Within rVV10, WTe2 (space group P-6m2) is found to have a theoretical smallest direct gap of 0.930 eV.